First-principles data

CuTi2Bi3 intermetallic in No. 115, neutral Cu-on-Bi antisite defect (8-fold site), vs. pure elements, 24 atoms/cell by rMS-RPBEl (remark: doubtful: it includes the strain energy of another functional's geometry) => E_f 1.47 eV
VCr3 intermetallic in No. 123, neutral vacant vanadium site, simulation box of 32 atoms by PBEsol => DOS within ~0.4 eV of EF 0.793 states/eV per atom
yttrium gallium silicide Y3GaSi3 in No. 44, (010) surface plane, d_slab = 10.4 Å by HSE06 => calculated band gap 0.00 eV
ordered Zr0.5Ti0.5Fe in No. 123, (110) surface plane, d_slab = 8.5 Å by PBEsol+DMFT => calculated band gap 0.00 eV